Calculated properties

stannite-type copper manganese tin selenide(103) surface, Cu termination above Se and Sn, from the bulk band edges; r2SCAN; E$_{vac}$ − E$_{VBM}$ 5.24 eV
podlesnoite (BaCa$_2$(CO$_3$)$_2$F$_2$), O antisite on the F site (OF); r²SCAN with HSE06 band edges (remark: further charges may be stable); (0/−) defect level above the top of the valence band 2.36 eV; (0/−) defect level below the bottom of the conduction band 4.42 eV